Computed values

Compound & Symmetry & Case & Functional & Remark & Result \\
\hline
In2Zn2MgO6 & R3m, #160 & - & HISS & - & calculated lowest direct band-gap energy E_dir 3.560 eV \\
inverse perovskite InSc3N & - & uniaxial strain ε = -3% along [111] & PET-MAD-S 1.6 (machine-learned potential) & - & lowest Γ-point phonon frequency excluding acoustic modes (imaginary reported as negative) 149.5 1/cm \\
Tl3La3S3TeSe2 & Cm, #8 & - & PBEsol & without LO-TO splitting & highest Γ-point phonon frequency 224 1/cm \\
ordered SiS0.5Te1.5 & Cm, #8 & - & r²SCAN+D3(BJ) & - & mean separation ⟨d⟩ between tellurium and its 2 closest neighbors 2.514 Å \\
W5Nb3 & C2, #5 & - & PBEsol & - & lowest Γ-point phonon frequency excluding acoustic modes (imaginary reported as negative) 145.5 1/cm; EPC constant λ 0.216; mean free path of electrons at 300 K 19.88 nm \\
Ga2In2S3Se & R3m, #160 & - & r²SCAN+D3(BJ) & - & directionally averaged hole effective mass (harmonic mean) 0.417 m₀ \\
CuAgCoTi & P4mm, #99 & - & PET-OMat-S (machine-learned potential) & - & Voigt–Reuss–Hill shear modulus 36.32 GPa; VRH-averaged elastic modulus E 99.42 GPa; elastic constant C11 155.9 GPa; elastic constant C12 132.3 GPa; elastic constant C13 112.3 GPa; elastic constant C33 130.4 GPa \\
ordered Mo0.5W0.5V4 & P-1, #2 & - & r2SCAN & - & density ρ 8.308 g/cm3; mean nearest-neighbour distance 2.588 Å; a-axis lattice constant 4.989 Å; b-axis length 4.995 Å; unit-cell edge length c 6.047 Å; mean separation ⟨d⟩ between molybdenum and its 8 closest neighbors 2.607 Å \\